First-principles data

Task: estimate the r2SCAN meta-GGA result for sodium at the coincidence-lattice interface of copper (111) with the nitrogen-terminated (111) face of TiN (solute at its lowest-energy site, one per 0.66 nm², with TiN strained -2.4% and -2.4% to fit a 4:3 surface-cell match at 30° rotation) (remark: an idealized interface, with no sites tried inside the TiN; the two sides sheared, so it depends on the coverage).
Answer: r_min(Na–N) measured from the solute 2.22 angstrom, r_min(Na–Cu) measured from the solute 2.51 angstrom, r_min(Na–Ti) measured from the solute 2.93 angstrom, atoms-in-molecules (AIM) charge of the Na solute atom 0.78 e and Na solute Voronoi volume 11.7 Å^3